{"formula": "m-hafnium dioxide", "case": "Niᵢ center, atoms exchanged with reservoirs of the pure elements", "xc": "rev-vdW-DF2 with HSE06 band edges", "remark": "a lower state may be missing; not checked against measurements", "E_form (EF at midgap) [eV]": 2.37, "favoured charge state with the Fermi energy at the middle of the band gap [e]": 1}